Simulation summary

| crystal | system | theory | remark | isotropic hyperfine parameter a(⁶⁹Ga) [MHz] | b(⁶⁹Ga) (axial hf term, A∥ = a + 2b) [MHz] |
|---|---|---|---|---|---|
| gallium(III) nitride (GaN) | As_N–As_N pair, charge +1, spin 1/2, about Cs symmetry, nucleus: Ga with 4 N at 1.95 to 1.96 Å, 3.31 Å from the atom with the most spin, mean of 2 alike | r2SCAN on HSE06 geometries | the isotropic part lacks core polarization; in a test radical the isotropic part was over 25% off the all-electron value | -6.58 | 0.88 |